clean InP(110), In atom (in C2H6In; bonded to 2 C, and to P and In of the surface) of reacted InMe3 (split into C2H6In (on In and P) and CH3 (on P)), coverage 0.68 per nm²; r²SCAN ΔSCF on r²SCAN+rVV10 geometries (remark: its lab check passed, but had no case like this; its calibration, in a metal, may not carry over; other products may be lower); core-level In 3d5/2 binding energy (from the vacuum level of the adsorbate-free surface, calibrated to one measured line) 448.48 eV
amorphous HfO₂ with 6.7 F atoms/nm², In atom (bonded to 3 C, and to O of the surface) of intact adsorbed InMe3, coverage 0.84 per nm²; r²SCAN ΔSCF on r²SCAN+rVV10 geometries (remark: its lab check passed, but had no case like this; one small patch, and a learned potential made the glass; the surface is metastable, as it has a lower form; its calibration, in a metal, may not carry over); core-level In 3d5/2 binding energy (from the vacuum level of the adsorbate-free surface, calibrated to one measured line) 449.98 eV